DFT results

Formula; Space group; Functional; Frequency of the lowest Γ-point optical mode (negative values denote imaginary frequencies) [cm-1]
NiPt2RuMo4; #38; MACE-MPA-0 (machine-learned potential); 64.78